Calculated properties

Q: What does DFT-LDA give for trigonal YAgTe2 (P-3m1, No. 164)?
A: The bulk modulus is 65 GPa.

Q: What does HSE give for hexagonal HfAuAl (P-6m2, No. 187)?
A: The bulk modulus is 142 GPa.